Q: What does transition-state theory on HSE06-D3(BJ)//r²SCAN+rVV10 give for the reaction Br* + H* → HBr(g) (recombinative desorption) at two neighbouring rebonded atoms at a step's foot (Si-Br and Ge-H) on otherwise Cl-covered Si(001)-(2×1) with SB steps (rebonded) (A = 4.73 nm² per surface cell) (remark: r2SCAN+rVV10 missed its lab check on barriers; the products lie above the transition state; the saddle may be that of another motion)?
A: The log10 of the rate constant of crossing the barrier in s⁻¹ (400 °C) is -3.3, the log10 of the rate constant of crossing the barrier in s⁻¹ (600 °C) is 0.7, the log10 of the rate constant of crossing the barrier in s⁻¹ (800 °C) is 3.2 and the log10 of the rate constant of crossing the barrier in s⁻¹ (1000 °C) is 4.9.

Task: estimate the RPBE//rev-vdW-DF2 result for I atom adsorbed on the Al/Rh-terminated (110) surface of RhAl (remark: the same calculation in rev-vdW-DF2 missed its lab check on binding energies).
Answer: harmonic free energy of adsorption at 10 Pa (200 °C) -1.55 eV, harmonic free energy of adsorption at 10 Pa (300 °C) -1.34 eV and harmonic free energy of adsorption at 10 Pa (400 °C) -1.14 eV

Q: What does transition-state theory on rev-vdW-DF2//r²SCAN+rVV10 give for the reaction WF6 → WF5* + F* at a full inhibitor layer of acetylacetone (enol) (bound by Hacac → C5H7O2* + ½ H2; 3.4 per nm²) on TiN (100), bare (in-plane cell area 1.78 nm², pressure of the gas 10 Pa) (remark: not checked against measurements; a product has no bond to the surface, and might desorb; each molecule is taken to wait as the bound ion; its electronic state is in doubt; with estimated vibrations)?
A: The log10 of the reverse rate constant in s⁻¹ (400 °C) is -1.0.

Q: What does HSE06-D3(BJ)//r²SCAN+rVV10 give for the reaction HfCpCl3 → Hf(C5H5)Cl2* + Cl* (with one of the surface's OH pulled off it and onto the Hf in the product's settled form; HfCpCl3 = trichloro(cyclopentadienyl)hafnium) on amorphous Al2O3 surface with an OH density of 7.2 nm⁻² (A = 1.11 nm² per cell) (remark: not checked against measurements; one patch of a glass that a learned potential made; other bonds change too; the slab has a lower form)?
A: The reaction energy (from the separated reactants to the adsorbed products, with the surface annealed) is -1.62 eV.